First-principles data

Calculations on the (11-20) face of PbCdTe2 (R-3m) (4.5 Å thin film) with r²SCAN+rVV10 yield an electron affinity (EA) of 3.85 eV.
Calculations on the (110) face of niobium (Im-3m) (7.0 Å thin film) with DFT (PBE) yield a DOS within ~0.2 eV of EF of 1.396 states/eV per atom.
With DFT (PBE), we obtain for ordered Ta0.5Nb0.5N (P-6m2) an elastic stiffness c13 of 166.2 GPa, an elastic stiffness c33 of 632.0 GPa and an elastic stiffness c44 of 200.2 GPa.
Calculations on the (11-20) face of TlNaF2 (R-3m) (3.5 Å thin film) with DFT-LDA yield a surface energy per unit area of 0.33 J/m2.
Calculations on a neutral Te vacancy in LaSbTe (P4/nmm) (24-atom cell, from the pure elements) with DFT (PBEsol) yield a formation enthalpy of 2.63 eV.
With PET-OMat-S (machine-learned potential), we obtain for TiCo7Al6 (P4/mmm) a formation energy per atom of -0.58 eV atom⁻¹.
With PET-MAD-S 1.6 (machine-learned potential), we obtain for the (110) surface of B2 AgSc (Pm-3m) (14.4 Å film) a surface energy per unit area of 1.30 J/m2.
With PBE+D3(BJ), we obtain for a sheet of WReS4 (Cm) (2 layers) a work function φ of 4.30 eV.
Calculations on the (010) face of Sc5InN6 (Cmmm) (13.7 Å thin film) with DFT (PBE) yield an electron affinity (EA) of 3.54 eV.
With PBE+D3(BJ), we obtain for Ga3Al2As3P2 (Cm) an average volume per atom of 22.0 Å³/atom.
Calculations on HfO2 (Pbca) with MS2 (remark: doubtful: it includes the strain energy of another functional's geometry) yield a formation energy per atom of -3.72 eV atom⁻¹. When HfO2 (phase not stated) is measured, the formation enthalpy is -271 kcal/mol (298 K).
Calculations on the (010) face of Ge5SSe2Te2 (Cm) (4.0 Å thin film) with optB88-vdW (remark: doubtful: it includes the strain energy of another functional's geometry) yield a surface energy per unit area of 0.28 J/m2.